Simulation summary

untwisted (0°) GaS bilayer with AbbA BccB interlayer registry, sites lettered from the bottom, anions in capitals, in an applied vertical field D/ε0, positive upward, atoms held fixed, steps are vacuum above minus below, without the applied field's own drop; LDA (remark: not checked against measurements); electrostatic potential step at D/ε0 = 2 V/nm 2500.1 mV
H-stacked MoSe2-on-WSe2 bilayer in metal-over-metal (AbA CbC) registry, sites lettered from the bottom, anions in capitals, strained to a common lattice, in an applied vertical field D/ε0, positive upward, atoms held fixed, steps are vacuum above minus below, without the applied field's own drop; rev-vdW-DF2 (remark: not checked against measurements); electrostatic potential step at D/ε0 = 2 V/nm 2234.7 mV
a 3-layer stack of BN in Ab Bc Ab stacking, sites lettered from the bottom, anions in capitals, in an applied vertical field D/ε0, positive upward, atoms held fixed, steps are vacuum above minus below, without the applied field's own drop; LDA (remark: not checked against measurements); electrostatic potential step at D/ε0 = 2 V/nm 1249.7 mV
a 3-layer stack of InSe in AbbA BccB CaaC stacking, sites lettered from the bottom, anions in capitals, in an applied vertical field D/ε0, positive upward, atoms held fixed, steps are vacuum above minus below, without the applied field's own drop; r2SCAN+rVV10 (remark: not checked against measurements); electrostatic potential step at D/ε0 = 2 V/nm 4323.3 mV
4-layer stack of H-MoTe2 in AbA BcB AbA BcB stacking, sites lettered from the bottom, anions in capitals, in an applied vertical field D/ε0, positive upward, atoms held fixed, steps are vacuum above minus below, without the applied field's own drop; rev-vdW-DF2 (remark: not checked against measurements); electrostatic potential step at D/ε0 = 2 V/nm 5062.2 mV
AcBbA BcCaB configuration of double-layer In2S3 (α-In2Se3 structure type, inner cations tetrahedral, outer cations octahedral), sites lettered from the bottom, anions in capitals, in an applied vertical field D/ε0, positive upward, atoms held fixed, steps are vacuum above minus below, without the applied field's own drop; LDA (remark: not checked against measurements); electrostatic potential step at D/ε0 = 2 V/nm 3139.6 mV
AbC/AcB structure of antiparallel (AP) bilayer HfSe2, sites lettered from the bottom, anions in capitals, in an applied vertical field D/ε0, positive upward, atoms held fixed, steps are vacuum above minus below, without the applied field's own drop; r2SCAN+rVV10 (remark: not checked against measurements); electrostatic potential step at D/ε0 = 2 V/nm 2109.4 mV